[DFT (PBEsol)] InSbF₆ in C2/m, -1.5% uniaxial strain along [100] (remark: doubtful): harmonic average of the effective mass of holes over crystal directions = 1.226 m₀
[hybrid DFT (HSE06)] Na2MnSnSe4 in I-4, +2.4% uniaxial strain along [001], other dimensions held: maximum local spin moment = 4.419 μB